First-principles data

UCl2F in No. 63 | r²SCAN+rVV10 | density: 5.59 g/cm³
La2Pt3AlGe4 in No. 115 | r2SCAN | density: 10 g/cm³
BaAu2F12 in P-43m | r2SCAN | density: 4.66 g/cm³
FeCoPt2 in No. 65 | r2SCAN | density: 15.3 g/cm³
MgSn2Bi in No. 11 | r²SCAN+rVV10 | density: 7.20 g/cm³
Mg2PdPt3Si4 in P-4m2 | r2SCAN (remark: elastically unstable) | density: 8.74 g/cm³
Ba2Pt4Sn3As in No. 115 | r2SCAN | density: 10.4 g/cm³
Ba3Au3O in No. 12 | r2SCAN | density: 7.94 g/cm³